Calculated properties

crystal	space group	functional	ΔHf [eV atom⁻¹]
La2Si2O7	C2/m	r²SCAN+rVV10	-3.47
Na3GeO3(NH2)	P-1	DFT (r2SCAN)	-1.36
Mo2O3	R-3c	DFT (r2SCAN)	-1.89
TlMnTeO6	P312	DFT (r2SCAN)	-1.31